Calculated properties

crystal & symmetry & method & result \\
\hline
monoclinic NiCeSb$_2$ & #11 & r2SCAN meta-GGA & magnetic polarization J 0.003 T; P(E$_F$) 0.0 % \\
Sr3BN3 & P4/mmm & HSE06 hybrid DFT & calculated bandgap 1.33 eV \\
C13H11CdNO7 & P-1 & r²SCAN+rVV10 & convex hull distance ΔE$_{hull}$ 170 meV/atom; cohesive energy 5.11 eV per atom; theoretical density 2.20 g/cc \\
monoclinic TlLiRbI$_3$ & #11 & r²SCAN+rVV10 & convex hull distance ΔE$_{hull}$ 35 meV/atom; cohesive energy 2.77 eV per atom; theoretical density 4.61 g/cc; heat of formation with spin-orbit effects included -1.201 eV per atom \\